DFT results

crystal	case	functional	remark	result
an O vacancy near the interface of amorphous La2O3 on amorphous HfO2	2.3 Å into the amorphous La2O3 from interface 1, at a site bonded to 4 La	HISS	one site in one model; a metastable level in HSE06; the glass itself may hold the carrier; includes a wider rearrangement of the stack; a lower structure may be missing; the same calculation in HSE06 missed its lab check	(+2/+1) charge transition level above the a-La2O3 VBM 4.37 eV
V_O–N complex near the a-La2O3/a-SiO2 interface	1.8 Å into the a-La2O3 from interface 1	DFT-HSE06	one site in one model; the passivant doesn't stay bonded at the defect; includes a wider rearrangement of the stack; an unsure charge correction; its depth differs with its charge; this method missed its lab check	(+4/+1) charge transition level above the a-La2O3 VBM 2.30 eV